First-principles data

ordered Sn0.75Ge0.25 (P-4m2, tetragonal) was studied in HSE06 hybrid DFT, where its calculated band-gap energy equals 0.00 eV.
Within HSE06 hybrid DFT, Ni2Ta (Cmmm, orthorhombic) (on the lattice of TaRh2) is found to have a calculated band-gap energy of 0.00 eV.
AgBa4As (P2/m, monoclinic) was studied in HSE06+D3(BJ), where its calculated band-gap energy equals 0.00 eV.
Within DFT-LDA, ordered CdS0.8Te0.2 (P3m1, trigonal) is found to have a calculated band-gap energy of 0.00 eV. Experimentally, CdS0.8Te0.2 (alloy, wurtzite, P63mc) has an optical gap of 2.0 eV (film, direct allowed transition, optical transmission).
Within r2SCAN meta-GGA, ordered Ba0.5Sr0.5 (P-6m2, hexagonal) is found to have a calculated band-gap energy of 0.00 eV.
Within DD-r²SCANH, ZnHOF (Cm, monoclinic) is found to have a calculated band-gap energy of 7.69 eV. Experiment gives ZnHOF (Pna21) an optical gap of 3.6 eV (298 K, direct transition assumed in Tauc analysis, UV-Vis Tauc plot).
CuSr2Si (R3m, rhombohedral) (on the lattice of Sr2CuGa) was studied in r2SCAN meta-GGA, where its calculated band-gap energy equals 0.00 eV.
RuZr2 (P-3m1, trigonal) (on the lattice of Ta2Ru) was studied in r2SCAN meta-GGA, where its calculated band-gap energy equals 0.00 eV.
Within HSE03+SOC, NiAsS (Pmn2_1, orthorhombic) is found to have a calculated band-gap energy of 0.00 eV.
Within HSE06 hybrid DFT, Hg3Pt2Sr (P6/mmm, hexagonal) (+3.38% shear strain between [0001] and [11-20]) is found to have a calculated band-gap energy of 0.00 eV.
CsO3Cl (P2_1/m, monoclinic) was studied in HLE16, where its calculated band-gap energy equals 6.46 eV.
Si5C (I-4m2, tetragonal) (+2.25% biaxial strain in the (001) plane) was studied in DFT (PBEsol), where its calculated band-gap energy equals 0.00 eV.
ordered SrPdMnSi0.5Ge1.5 (C2, monoclinic) was studied in HSE06 hybrid DFT, where its calculated band-gap energy equals 0.00 eV.
B2NP (P-4m2, tetragonal) (+2.4% biaxial strain in the (001) plane) was studied in HSE06@PBE, where its calculated band-gap energy equals 1.31 eV.
Within HSE06 hybrid DFT, AuCo2Zr2 (Immm, orthorhombic) (remark: doubtful: it relaxed to a cell whose proportions differ from the given one's by over 8%) is found to have a calculated band-gap energy of 0.00 eV.
AuPtCa2P2 (P-6m2, hexagonal) (+3% biaxial strain in the (001) plane) was studied in HISS+SOC, where its calculated band-gap energy equals 0.00 eV.
Sn2CdPb3Se6 (Amm2, orthorhombic) was studied in HSE06 hybrid DFT (remark: doubtful), where its calculated band-gap energy equals 0.58 eV.
Within DFT (PBEsol), Sc2CSb (P6_3/mmc, hexagonal) is found to have a calculated band-gap energy of 0.00 eV.
Cu2Te2S (C2/m) (-1.5% biaxial strain in the (001) plane) was studied in HSE06 hybrid DFT, where its calculated band-gap energy equals 0.00 eV.
Within DFT (PBEsol), Ga2AlP2N (I-4m2) is found to have a calculated band-gap energy of 0.63 eV.
Within HSE06 hybrid DFT, CuSrSi (P-6m2, hexagonal) is found to have a calculated band-gap energy of 0.00 eV.
Within HSE06 hybrid DFT, WTa4 (R-3m, rhombohedral) (-3% uniaxial strain along [11-20]) is found to have a calculated band-gap energy of 0.00 eV.
InTaF6 (R-3) was studied in DD-PBE0, where its calculated band-gap energy equals 7.20 eV.
Within HISS, Mn2CaP2 (P-3m1, trigonal) (-1.5% uniaxial strain along [0001]) (remark: doubtful) is found to have a calculated band-gap energy of 0.53 eV.